Calculated properties

compound & symmetry & case & method & remark & result \\
\hline
tetragonal YAu2Ga2 & I4/mmm & - & PBEsol & - & average DOS within approximately ±0.4 eV of the Fermi level 0.439 states/eV per atom \\
cubic TiVRhGa (1 1 0) surface & F-43m & 4.3 Å slab & HSE06 & - & largest on-site spin moment 2.511 μ_B \\
monoclinic Cs2Po5 (0 0 1) surface & C2/m & 10.6 Å slab & r2SCAN & - & ionization potential (IP) 3.3 eV \\
FeAs2O & Pmc21 & neutral As vacancy (4-fold site), 32-atom cell, from the pure elements & SOGGA & doubtful: it includes the strain energy of another functional's geometry & E_f 0.9 eV \\
YRuP & P-62m & neutral P vacancy (next to 3 Ru and 6 Y), 27-atom cell & LDA & - & average DOS within approximately ±0.4 eV of the Fermi level 0.504 states/eV per atom \\
tetragonal Ni7GaP2 & I4/mmm & neutral nickel vacancy (VNi) (10-fold site), supercell size: 50 atoms & HSEsol & - & average DOS within approximately ±0.4 eV of the Fermi level 0.301 states/eV per atom \\
β-NaN3 (10-10) surface & - & 8.4 Å slab & r2SCAN & - & ionization potential (IP) 4.1 eV \\
FeRh2Ge & I4/mmm & (100) surface, 7.9 Å film & PBEsol & - & magnetic moment 0.9 μ_B/atom \\